DFT results

With DD-r²SCAN, we obtain for the Zn$_{Al}$-V$_{Al}$ associate in alpha-aluminium oxide (R-3c, No. 167) (most stable configuration of each charge state) (remark: the pair may not be bound; not checked against measurements) a relaxation volume (charge -3, Fermi level at the valence band top) of 11.9 Å³ and a relaxation volume (charge -3, Fermi level at the conduction band bottom) of -12.3 Å³.

Calculations on F on O's site next to Sn on Si's site in α-quartz SiO2 (P3221) (in its lowest form at each charge) with DD-r²SCAN (remark: not checked against measurements) yield a relaxation volume (charge 0) of 31.9 Å³.

With DFT-r2SCAN, we obtain for the Li$_{Ga}$-P$_{N}$ associate in wurtzite gallium(III) nitride (P6$_3$mc, No. 186) (most stable configuration of each charge state) (remark: not checked against measurements) a relaxation volume (charge -2, Fermi level at the valence band top) of 13.5 Å³, a relaxation volume (charge -2, Fermi level at the conduction band bottom) of 2.0 Å³, a slope of the formation energy with tensile biaxial strain in the (001) plane (charge -2, Fermi level at the valence band top) of -218 meV/% and a slope of the formation energy with tensile strain under uniaxial stress along [100] (charge -2, Fermi level at the valence band top) of -74 meV/%.

With DFT-HSE06, we obtain for Mg on Hf's site next to Ta on Hf's site in HfZrO4 (Pc) (an ordered alloy, in its lowest form at each charge) (remark: not checked against measurements) a relaxation volume (charge -2, Fermi level at the valence band top) of 0.9 Å³ and a relaxation volume (charge -2, Fermi level at the conduction band bottom) of -2.6 Å³.